DFT results

HSE03 run on Pd2AuAg2In2 (C2/m), (110) facet, 11.3 Å thick layer finished: work function Φ = 4.1 eV